Na2LiCuTe2 [Ibam] / r2SCAN shifted to the HSE06 gap / zero-frequency electronic refractive index: 2.44 / high-frequency dielectric constant: 5.95 / n at 589 nm: 2.67 / birefringence in the long-wavelength limit: 0.038 / birefringence value (Δn) at λ = 589 nm: 0.073 / absorption threshold for vertical transitions at α = 1 μm⁻¹: 2.44 eV
K2PbNi(NO2)6 [Fm-3] / r2SCAN+U shifted to the HSE06 gap / zero-frequency electronic refractive index: 1.77 / high-frequency dielectric constant: 3.13 / n at 589 nm: 1.81 / V-number: 23 / absorption threshold for vertical transitions at α = 1 μm⁻¹: 3.38 eV / calculated excess of the optical onset over the energy gap: 0.13 eV
SrRuTaO6 [P312] / r2SCAN shifted to the HSE06 gap / zero-frequency electronic refractive index: 2.15 / high-frequency dielectric constant: 4.61 / n at 589 nm: 2.26 / birefringence in the long-wavelength limit: 0.210 / birefringence value (Δn) at λ = 589 nm: 0.272 / V-number: 11
BaZn(SeO4)2 [R-3] / r2SCAN shifted to the HSE06 gap / zero-frequency electronic refractive index: 1.79 / high-frequency dielectric constant: 3.19 / n at 589 nm: 1.81 / birefringence in the long-wavelength limit: 0.050 / birefringence value (Δn) at λ = 589 nm: 0.053 / V-number: 51
Cu2MoSe4 [P-42m] / r2SCAN+rVV10 shifted to the HSE06 gap / zero-frequency electronic refractive index: 2.91 / high-frequency dielectric constant: 8.47 / n at 589 nm: 3.65 / birefringence in the long-wavelength limit: 0.249 / birefringence value (Δn) at λ = 589 nm: 0.416 / absorption threshold for vertical transitions at α = 1 μm⁻¹: 1.95 eV
AmCl5 [P-1] / r2SCAN+rVV10 shifted to the HSE06 gap / zero-frequency electronic refractive index: 1.95 / high-frequency dielectric constant: 3.81 / n at 589 nm: 2.04 / birefringence in the long-wavelength limit: 0.444 / birefringence value (Δn) at λ = 589 nm: 0.521 / absorption threshold for vertical transitions at α = 1 μm⁻¹: 2.81 eV
C20H10Cl2N2O2 [P-1] / r2SCAN+rVV10 shifted to the HSE06 gap / zero-frequency electronic refractive index: 2.10 / high-frequency dielectric constant: 4.40 / n at 589 nm: 2.39 / birefringence in the long-wavelength limit: 0.863 / birefringence value (Δn) at λ = 589 nm: 1.174 / absorption threshold for vertical transitions at α = 1 μm⁻¹: 1.94 eV
C11H7BF9N3 [P21] / r2SCAN+rVV10 shifted to the HSE06 gap / zero-frequency electronic refractive index: 1.61 / high-frequency dielectric constant: 2.58 / n at 589 nm: 1.63 / birefringence in the long-wavelength limit: 0.237 / birefringence value (Δn) at λ = 589 nm: 0.265 / V-number: 31
K2NaPaBr8 [P2/m] / r2SCAN+rVV10 shifted to the HSE06 gap / zero-frequency electronic refractive index: 1.76 / high-frequency dielectric constant: 3.10 / n at 589 nm: 1.84 / birefringence in the long-wavelength limit: 0.032 / birefringence value (Δn) at λ = 589 nm: 0.066 / absorption threshold for vertical transitions at α = 1 μm⁻¹: 2.51 eV
Cs3Y2NpS6 [C2/m] / r2SCAN+rVV10 shifted to the HSE06 gap / zero-frequency electronic refractive index: 2.22 / high-frequency dielectric constant: 4.92 / n at 589 nm: 2.44 / birefringence in the long-wavelength limit: 0.148 / birefringence value (Δn) at λ = 589 nm: 0.320 / absorption threshold for vertical transitions at α = 1 μm⁻¹: 1.93 eV
K3Ce2HoS6 [C2/m] / r2SCAN+rVV10 shifted to the HSE06 gap / zero-frequency electronic refractive index: 2.01 / high-frequency dielectric constant: 4.03 / n at 589 nm: 2.06 / birefringence in the long-wavelength limit: 0.098 / birefringence value (Δn) at λ = 589 nm: 0.114 / V-number: 24
CaSiTeO6 [P312] / r2SCAN shifted to the HSE06 gap / zero-frequency electronic refractive index: 1.78 / high-frequency dielectric constant: 3.17 / n at 589 nm: 1.80 / birefringence in the long-wavelength limit: 0.072 / birefringence value (Δn) at λ = 589 nm: 0.078 / V-number: 54
KBiCl4 [C2/c] / r2SCAN+rVV10 shifted to the HSE06 gap / zero-frequency electronic refractive index: 1.83 / high-frequency dielectric constant: 3.36 / n at 589 nm: 1.89 / birefringence in the long-wavelength limit: 0.048 / birefringence value (Δn) at λ = 589 nm: 0.050 / V-number: 21
C9H11Br2NO2 [P-1] / r2SCAN+rVV10 shifted to the HSE06 gap / zero-frequency electronic refractive index: 1.74 / high-frequency dielectric constant: 3.03 / n at 589 nm: 1.76 / birefringence in the long-wavelength limit: 0.154 / birefringence value (Δn) at λ = 589 nm: 0.170 / V-number: 43
Tl2Ag2TeS4 [C2/m] / r2SCAN shifted to the HSE06 gap / zero-frequency electronic refractive index: 3.59 / high-frequency dielectric constant: 12.9 / n at 589 nm: 4.67 / birefringence in the long-wavelength limit: 0.406 / birefringence value (Δn) at λ = 589 nm: 1.254 / absorption threshold for vertical transitions at α = 1 μm⁻¹: 1.08 eV
HgAu2Te2 [C2/m] / r2SCAN+rVV10 shifted to the HSE06 gap / zero-frequency electronic refractive index: 3.91 / high-frequency dielectric constant: 15.3 / n at 589 nm: 4.40 / birefringence in the long-wavelength limit: 1.447 / birefringence value (Δn) at λ = 589 nm: 0.449 / absorption threshold for vertical transitions at α = 1 μm⁻¹: 1.01 eV
PbNpBO6 [C2] / r2SCAN shifted to the HSE06 gap / zero-frequency electronic refractive index: 2.30 / high-frequency dielectric constant: 5.28 / n at 589 nm: 2.57 / birefringence in the long-wavelength limit: 0.280 / birefringence value (Δn) at λ = 589 nm: 0.484 / absorption threshold for vertical transitions at α = 1 μm⁻¹: 2.19 eV
La2MnAlS6 [P21/c] / r2SCAN shifted to the HSE06 gap / zero-frequency electronic refractive index: 2.92 / high-frequency dielectric constant: 8.52 / n at 589 nm: 2.95 / birefringence in the long-wavelength limit: 0.220 / birefringence value (Δn) at λ = 589 nm: 0.294 / absorption threshold for vertical transitions at α = 1 μm⁻¹: 1.37 eV
NaReO2F4 [P-421m] / r2SCAN+rVV10 shifted to the HSE06 gap / zero-frequency electronic refractive index: 1.72 / high-frequency dielectric constant: 2.94 / n at 589 nm: 1.75 / birefringence in the long-wavelength limit: 0.021 / birefringence value (Δn) at λ = 589 nm: 0.025 / V-number: 31
C16H16N4OS [P-1] / r2SCAN+rVV10 shifted to the HSE06 gap / zero-frequency electronic refractive index: 1.84 / high-frequency dielectric constant: 3.40 / n at 589 nm: 1.94 / birefringence in the long-wavelength limit: 0.359 / birefringence value (Δn) at λ = 589 nm: 0.497 / V-number: 9.5
C4H4Li2O6 [C2221] / r2SCAN+rVV10 shifted to the HSE06 gap / zero-frequency electronic refractive index: 1.56 / high-frequency dielectric constant: 2.44 / n at 589 nm: 1.58 / birefringence in the long-wavelength limit: 0.088 / birefringence value (Δn) at λ = 589 nm: 0.091 / V-number: 62
Mg3MnBr8 [R-3m] / r2SCAN+U+rVV10 shifted to the HSE06 gap / zero-frequency electronic refractive index: 1.85 / high-frequency dielectric constant: 3.43 / n at 589 nm: 1.89 / birefringence in the long-wavelength limit: 0.030 / birefringence value (Δn) at λ = 589 nm: 0.033 / V-number: 37
Li2BaNb2O7 [C2/m] / r2SCAN shifted to the HSE06 gap / zero-frequency electronic refractive index: 2.13 / high-frequency dielectric constant: 4.55 / n at 589 nm: 2.20 / birefringence in the long-wavelength limit: 0.063 / birefringence value (Δn) at λ = 589 nm: 0.065 / V-number: 24
C16H12N8Zn [C2/c] / r2SCAN+rVV10 shifted to the HSE06 gap / zero-frequency electronic refractive index: 1.72 / high-frequency dielectric constant: 2.97 / n at 589 nm: 1.76 / birefringence in the long-wavelength limit: 0.137 / birefringence value (Δn) at λ = 589 nm: 0.146 / V-number: 30